PBE run on Ni3Hg2Ga (P4/mmm) finished: volumetric mass density = 12.19 g cm⁻³, mean nearest-neighbor separation = 2.620 Å, cell parameter a = 2.993 Å, c-axis lattice parameter = 9.840 Å, mean distance d_avg of the 14 nearest atoms from the Hg site = 2.918 Å
r2SCAN run on orthorhombic zirconium hafnium silicide (ZrHfSi2) (Pmmm) finished: volumetric mass density = 7.549 g cm⁻³, mean nearest-neighbor separation = 2.710 Å, cell parameter a = 3.775 Å, cell parameter along the b axis = 3.890 Å, c-axis lattice parameter = 4.881 Å, mean distance d_avg of the 12 nearest atoms from the Hf site = 2.972 Å
PBEsol run on orthorhombic Cu8SeS4Te3 (Cmm2) finished: volumetric mass density = 6.551 g cm⁻³, mean nearest-neighbor separation = 2.370 Å, cell parameter a = 6.138 Å, cell parameter along the b axis = 11.81 Å, c-axis lattice parameter = 7.683 Å, mean radius of the first coordination shell around the copper site = 2.954 Å
PBEsol run on rhombohedral yttrium lead tin oxide (Y2PbSnO6) (R32) finished: volumetric mass density = 6.678 g cm⁻³, mean nearest-neighbor separation = 2.097 Å, cell parameter a = 5.895 Å, c-axis lattice parameter = 14.87 Å, mean distance d_avg of the 3 nearest atoms from the Sn site = 1.956 Å
rev-vdW-DF2 run on monoclinic tantalum molybdenum selenide (TaMoSe4) (P2/m) finished: volumetric mass density = 7.795 g cm⁻³, mean nearest-neighbor separation = 2.574 Å, cell parameter a = 5.865 Å, cell parameter along the b axis = 3.396 Å, c-axis lattice parameter = 6.342 Å, lattice angle β of the conventional cell = 90.25 degrees
PBEsol run on trigonal NiCu intermetallic (P-3m1) finished: volumetric mass density = 9.363 g cm⁻³, mean nearest-neighbor separation = 2.458 Å, cell parameter a = 2.474 Å, c-axis lattice parameter = 8.180 Å, mean distance d_avg of the 12 nearest atoms from the Cu site = 2.496 Å
PBE run on cubic BaBF4I (F-43m) finished: volumetric mass density = 4.193 g cm⁻³, mean nearest-neighbor separation = 1.995 Å, cell parameter a = 8.223 Å, mean distance d_avg of the 16 nearest atoms from the Ba site = 3.507 Å
PBE run on monoclinic sodium gold oxide (NaAu7O4) (C2/m) finished: volumetric mass density = 10.96 g cm⁻³, mean nearest-neighbor separation = 2.066 Å, cell parameter a = 6.938 Å, cell parameter along the b axis = 6.647 Å, c-axis lattice parameter = 9.639 Å, lattice angle β of the conventional cell = 92.82 degrees
PBE+D3(BJ) run on 1T-TaSe2 (P-3m1) finished: volumetric mass density = 8.928 g cm⁻³, mean nearest-neighbor separation = 2.596 Å, cell parameter a = 3.441 Å, c-axis lattice parameter = 6.146 Å, mean distance d_avg of the 6 nearest atoms from the Ta site = 2.596 Å; vs lab value: density 8.569 g/cm³ (1T), a = 3.477, c = 6.272 Å (1T)
LDA run on cubic Mo (Fm-3m) finished: volumetric mass density = 10.40 g cm⁻³, mean nearest-neighbor separation = 2.787 Å, cell parameter a = 3.942 Å, mean distance d_avg of the 12 nearest atoms from the Mo site = 2.787 Å; vs lab value: Mo (bcc, Im-3m): density 10.22 g/cm³ (293 K)
PBEsol run on trigonal copper cadmium tin oxide (Cu2CdSnO4) (P312) finished: volumetric mass density = 6.339 g cm⁻³, mean nearest-neighbor separation = 1.907 Å, cell parameter a = 5.750 Å, c-axis lattice parameter = 11.59 Å
PBEsol run on WC (Fm-3m), -1% biaxial strain in the (110) plane finished: volumetric mass density = 16.03 g cm⁻³, mean nearest-neighbor separation = 2.151 Å, shortest center-to-vertex distance in the W coordination polyhedron = 2.151 Å, maximum first-shell W–neighbour separation r_max = 2.172 Å, out-of-plane strain normal to (110) = 0.896 %; vs lab value: unstrained WC (P-6m2): density 15.7 g/cm³ (pore-free)
rev-vdW-DF2 run on monoclinic tin zinc oxide (Sn3ZnO4) (Cm) finished: volumetric mass density = 6.069 g cm⁻³, mean nearest-neighbor separation = 2.157 Å, cell parameter a = 5.523 Å, cell parameter along the b axis = 4.188 Å, c-axis lattice parameter = 22.97 Å, lattice angle β of the conventional cell = 90.72 degrees
PBE run on trigonal indium scandium aluminum nitride (InScAl2N4) (P3m1) finished: volumetric mass density = 4.328 g cm⁻³, mean nearest-neighbor separation = 1.961 Å, cell parameter a = 3.333 Å, c-axis lattice parameter = 10.76 Å, mean distance d_avg of the 4 nearest atoms from the Sc site = 2.071 Å
PBE+D3(BJ) run on NbCl5 (Immm) finished: volumetric mass density = 2.962 g cm⁻³, mean nearest-neighbor separation = 2.467 Å, cell parameter a = 4.190 Å, cell parameter along the b axis = 6.804 Å, c-axis lattice parameter = 10.62 Å, shortest distance between niobium and a neighbouring atom = 2.284 Å; vs lab value: NbCl5 (C2/m): density 2.75 g/cm³ (given as specific gravity)
r2SCAN run on trigonal SrGe2Si2 (P-3m1) finished: volumetric mass density = 4.189 g cm⁻³, mean nearest-neighbor separation = 2.604 Å, cell parameter a = 4.388 Å, c-axis lattice parameter = 6.872 Å, mean distance d_avg of the 4 nearest atoms from the Ge site = 2.541 Å